At the r2SCAN level, Mo2Al3 (I4/mmm) (at 4.5 GPa) shows a volume strain εV of -2.735 %.
At the HSE06+D3 level, phosphorus (P) (R-3m) (under an applied pressure of 2 GPa) shows a volume strain εV of -21.12 %.
According to r2SCAN, K2MgCoH6 (P-3m1) (under an applied pressure of 5 GPa) has a volume strain εV of -15.18 %.
According to r2SCAN, Ca4CdSn2 (R-3m) (under an applied pressure of 2 GPa) has a volume strain εV of -5.068 %.